{"compound": "C1 Ta1", "space_group": "Fm-3m", "system": "solute Zn atoms, Δμi ≤ 0 and vacancy E_f ≥ 0 as the only bounds on the rich limits, no limits from other compounds", "method": "optB86b-vdW on r2SCAN geometries", "remark": "not checked against measurements", "equilibrium activation energy of diffusion as an interstitial, from its most stable site (Ta-rich) [eV]": 7.47, "equilibrium activation energy of diffusion as an interstitial, from its most stable site (C-rich) [eV]": 8.07}
{"compound": "MoSi2", "space_group": "I4/mmm", "system": "dissolved Na, rich limits set by the pure elements or spontaneous vacancies, ignoring other compounds", "method": "optB86b-vdW on r2SCAN geometries", "remark": "not checked against measurements; may not be converged with the cell's size; this route is in doubt", "equilibrium activation energy of diffusion as an interstitial, from its most stable site (Mo-rich) [eV]": 6.63, "equilibrium activation energy of diffusion as an interstitial, from its most stable site (Si-rich) [eV]": 6.01}
{"compound": "Si2 W1", "space_group": "I4/mmm", "system": "solute Au atoms, Δμi ≤ 0 and vacancy E_f ≥ 0 as the only bounds on the rich limits, no limits from other compounds", "method": "PBEsol on r2SCAN geometries", "remark": "not checked against measurements; may not be converged with the cell's size; this route is in doubt", "equilibrium activation energy of diffusion as an interstitial, from its most stable site (W-rich) [eV]": 5.94, "equilibrium activation energy of diffusion as an interstitial, from its most stable site (Si-rich) [eV]": 5.44}
{"compound": "Mo1 N1", "space_group": "Pnma", "system": "solute Ag atoms, Δμi ≤ 0 and vacancy E_f ≥ 0 as the only bounds on the rich limits, no limits from other compounds", "method": "DFT-r2SCAN", "remark": "not checked against measurements; the perfect host can distort, which makes this less sure; this route is in doubt", "equilibrium activation energy of diffusion as an interstitial, from its most stable site (Mo-rich) [eV]": 8.88, "equilibrium activation energy of diffusion as an interstitial, from its most stable site (N-rich) [eV]": 9.91}
{"compound": "N1 W1", "space_group": "Pm-3m", "system": "solute Co atoms, Δμi ≤ 0 and vacancy E_f ≥ 0 as the only bounds on the rich limits, no limits from other compounds", "method": "optB86b-vdW on r2SCAN geometries", "remark": "not checked against measurements; this route is in doubt", "equilibrium activation energy of diffusion as an interstitial, from its most stable site (W-rich) [eV]": 5.40, "equilibrium activation energy of diffusion as an interstitial, from its most stable site (N-rich) [eV]": 5.40}
{"compound": "C1 Ti1", "space_group": "Fm-3m", "system": "solute Ru atoms, Δμi ≤ 0 and vacancy E_f ≥ 0 as the only bounds on the rich limits, no limits from other compounds", "method": "DFT-r2SCAN", "remark": "not checked against measurements", "equilibrium activation energy of diffusion as an interstitial, from its most stable site (Ti-rich) [eV]": 6.94, "equilibrium activation energy of diffusion as an interstitial, from its most stable site (C-rich) [eV]": 7.74}
{"compound": "Si3 Ti5", "space_group": "P6₃/mcm", "system": "solute Ni atoms, Δμi ≤ 0 and vacancy E_f ≥ 0 as the only bounds on the rich limits, no limits from other compounds", "method": "DFT-r2SCAN", "remark": "not checked against measurements; a lower electronic state may exist", "equilibrium activation energy of diffusion as an interstitial, from its most stable site (Ti-rich) [eV]": 1.20, "equilibrium activation energy of diffusion as an interstitial, from its most stable site (Si-rich) [eV]": 1.06}
{"compound": "W2C", "space_group": "P-31m", "system": "dissolved Ag, rich limits set by the pure elements or spontaneous vacancies, ignoring other compounds", "method": "DFT-r2SCAN", "remark": "not checked against measurements", "equilibrium activation energy of diffusion as an interstitial, from its most stable site (W-rich) [eV]": 5.24, "equilibrium activation energy of diffusion as an interstitial, from its most stable site (C-rich) [eV]": 5.28}
{"compound": "N3 Nb4", "space_group": "I4/mmm", "system": "solute Al atoms, Δμi ≤ 0 and vacancy E_f ≥ 0 as the only bounds on the rich limits, no limits from other compounds", "method": "optB86b-vdW on r2SCAN geometries", "remark": "not checked against measurements", "equilibrium activation energy of diffusion as an interstitial, from its most stable site (Nb-rich) [eV]": 6.93, "equilibrium activation energy of diffusion as an interstitial, from its most stable site (N-rich) [eV]": 8.94}
{"compound": "Mo2 N1", "space_group": "I4₁/amd", "system": "solute Ni atoms, Δμi ≤ 0 and vacancy E_f ≥ 0 as the only bounds on the rich limits, no limits from other compounds", "method": "optB86b-vdW on r2SCAN geometries", "remark": "not checked against measurements; the host's order may not be its lowest; the perfect host can distort, which makes this less sure; a lower, rearranged form of the interstitial may be missing; this route is in doubt", "equilibrium activation energy of diffusion as an interstitial, from its most stable site (Mo-rich) [eV]": 4.28, "equilibrium activation energy of diffusion as an interstitial, from its most stable site (N-rich) [eV]": 4.54}
{"compound": "Ta", "space_group": "Im-3m", "system": "dissolved Ag", "method": "optB86b-vdW on r2SCAN geometries", "remark": "the same calculation in r2SCAN missed its lab check", "equilibrium activation energy of diffusion as an interstitial, from its most stable site [eV]": 4.79}
{"compound": "Nb2N", "space_group": "P-31m", "system": "dissolved Co, rich limits set by the pure elements or spontaneous vacancies, ignoring other compounds", "method": "RPBE on r2SCAN geometries", "remark": "not checked against measurements; this route is in doubt", "equilibrium activation energy of diffusion as an interstitial, from its most stable site (Nb-rich) [eV]": 2.41, "equilibrium activation energy of diffusion as an interstitial, from its most stable site (N-rich) [eV]": 3.63}
{"compound": "N1 Ti2", "space_group": "P4₂/mnm", "system": "solute Sn atoms, Δμi ≤ 0 and vacancy E_f ≥ 0 as the only bounds on the rich limits, no limits from other compounds", "method": "RPBE on r2SCAN geometries", "remark": "not checked against measurements", "equilibrium activation energy of diffusion as an interstitial, from its most stable site (Ti-rich) [eV]": 2.93, "equilibrium activation energy of diffusion as an interstitial, from its most stable site (N-rich) [eV]": 4.71}
{"compound": "N1 Ta1", "space_group": "P-6m2", "system": "solute Al atoms, Δμi ≤ 0 and vacancy E_f ≥ 0 as the only bounds on the rich limits, no limits from other compounds", "method": "PBEsol on r2SCAN geometries", "remark": "not checked against measurements", "equilibrium activation energy of diffusion as an interstitial, from its most stable site (Ta-rich) [eV]": 9.66, "equilibrium activation energy of diffusion as an interstitial, from its most stable site (N-rich) [eV]": 12.33}
{"compound": "Si2 Ta1", "space_group": "P6₂22", "system": "solute W atoms, Δμi ≤ 0 and vacancy E_f ≥ 0 as the only bounds on the rich limits, no limits from other compounds", "method": "DFT-r2SCAN", "remark": "not checked against measurements", "equilibrium activation energy of diffusion as an interstitial, from its most stable site (Ta-rich) [eV]": 6.16, "equilibrium activation energy of diffusion as an interstitial, from its most stable site (Si-rich) [eV]": 7.54}
{"compound": "N1 Nb1", "space_group": "P-6m2", "system": "solute W atoms, Δμi ≤ 0 and vacancy E_f ≥ 0 as the only bounds on the rich limits, no limits from other compounds", "method": "RPBE on r2SCAN geometries", "remark": "not checked against measurements; this route is in doubt", "equilibrium activation energy of diffusion as an interstitial, from its most stable site (Nb-rich) [eV]": 12.51, "equilibrium activation energy of diffusion as an interstitial, from its most stable site (N-rich) [eV]": 14.42}
{"compound": "Ta4N5", "space_group": "I4/m", "system": "dissolved Cu, rich limits set by the pure elements or spontaneous vacancies, ignoring other compounds", "method": "optB86b-vdW on r2SCAN geometries", "remark": "not checked against measurements; this route is in doubt", "equilibrium activation energy of diffusion as an interstitial, from its most stable site (Ta-rich) [eV]": 5.36, "equilibrium activation energy of diffusion as an interstitial, from its most stable site (N-rich) [eV]": 5.71}
{"compound": "Ta2N", "space_group": "P-31m", "system": "dissolved Ag, rich limits set by the pure elements or spontaneous vacancies, ignoring other compounds", "method": "RPBE on r2SCAN geometries", "remark": "not checked against measurements", "equilibrium activation energy of diffusion as an interstitial, from its most stable site (Ta-rich) [eV]": 5.74, "equilibrium activation energy of diffusion as an interstitial, from its most stable site (N-rich) [eV]": 6.92}
{"compound": "ZrN", "space_group": "Fm-3m", "system": "dissolved Ta, rich limits set by the pure elements or spontaneous vacancies, ignoring other compounds", "method": "DFT-r2SCAN", "remark": "not checked against measurements", "equilibrium activation energy of diffusion as an interstitial, from its most stable site (Zr-rich) [eV]": 10.50, "equilibrium activation energy of diffusion as an interstitial, from its most stable site (N-rich) [eV]": 12.72}
{"compound": "N1 Ti1", "space_group": "Fm-3m", "system": "solute Co atoms, Δμi ≤ 0 and vacancy E_f ≥ 0 as the only bounds on the rich limits, no limits from other compounds", "method": "PBEsol on r2SCAN geometries", "remark": "not checked against measurements", "equilibrium activation energy of diffusion as an interstitial, from its most stable site (Ti-rich) [eV]": 4.04, "equilibrium activation energy of diffusion as an interstitial, from its most stable site (N-rich) [eV]": 6.25}
{"compound": "NiSi", "space_group": "Pnma", "system": "dissolved Zn, rich limits set by the pure elements or spontaneous vacancies, ignoring other compounds", "method": "DFT-r2SCAN", "remark": "not checked against measurements", "equilibrium activation energy of diffusion as an interstitial, from its most stable site (Ni-rich) [eV]": 4.19, "equilibrium activation energy of diffusion as an interstitial, from its most stable site (Si-rich) [eV]": 3.24}
{"compound": "C1 Nb1", "space_group": "Fm-3m", "system": "solute W atoms, Δμi ≤ 0 and vacancy E_f ≥ 0 as the only bounds on the rich limits, no limits from other compounds", "method": "optB86b-vdW on r2SCAN geometries", "remark": "not checked against measurements; this route is in doubt", "equilibrium activation energy of diffusion as an interstitial, from its most stable site (Nb-rich) [eV]": 10.12, "equilibrium activation energy of diffusion as an interstitial, from its most stable site (C-rich) [eV]": 10.24}
{"compound": "N3 Ta4", "space_group": "I4/mmm", "system": "solute Ni atoms, ordered compound, chemical-potential bounds set by the pure elements or by vacancy formation energy reaching zero, other compounds ignored", "method": "optB86b-vdW on r2SCAN geometries", "remark": "not checked against measurements; this route is in doubt", "equilibrium activation energy of diffusion as an interstitial, from its most stable site (Ta-rich) [eV]": 5.06, "equilibrium activation energy of diffusion as an interstitial, from its most stable site (N-rich) [eV]": 5.85}
{"compound": "VN", "space_group": "P-6m2", "system": "dissolved Al, rich limits set by the pure elements or spontaneous vacancies, ignoring other compounds", "method": "PBEsol on r2SCAN geometries", "remark": "not checked against measurements; a structure wasn't relaxed in its final electronic state", "equilibrium activation energy of diffusion as an interstitial, from its most stable site (V-rich) [eV]": 8.67, "equilibrium activation energy of diffusion as an interstitial, from its most stable site (N-rich) [eV]": 11.43}
{"compound": "CoSi2", "space_group": "Fm-3m", "system": "dissolved Ag, rich limits set by the pure elements or spontaneous vacancies, ignoring other compounds", "method": "optB86b-vdW on r2SCAN geometries", "remark": "not checked against measurements; this route is in doubt", "equilibrium activation energy of diffusion as an interstitial, from its most stable site (Co-rich) [eV]": 3.25, "equilibrium activation energy of diffusion as an interstitial, from its most stable site (Si-rich) [eV]": 3.49}
{"compound": "Nb", "space_group": "Im-3m", "system": "solute Cu atoms", "method": "PBEsol on r2SCAN geometries", "remark": "the same calculation in r2SCAN missed its lab check", "equilibrium activation energy of diffusion as an interstitial, from its most stable site [eV]": 2.70}
{"compound": "Zr", "space_group": "P63/mmc", "system": "dissolved Cu", "method": "PBEsol on r2SCAN geometries", "remark": "the same calculation in r2SCAN missed its lab check; this route is in doubt", "equilibrium activation energy of diffusion as an interstitial, from its most stable site [eV]": 1.33}
{"compound": "IrO2", "space_group": "P42/mnm", "system": "dissolved W, rich limits set by the pure elements or spontaneous vacancies, ignoring other compounds", "method": "optB86b-vdW on r2SCAN geometries", "remark": "not checked against measurements", "equilibrium activation energy of diffusion as an interstitial, from its most stable site (Ir-rich) [eV]": 6.83, "equilibrium activation energy of diffusion as an interstitial, from its most stable site (O-rich) [eV]": 9.66}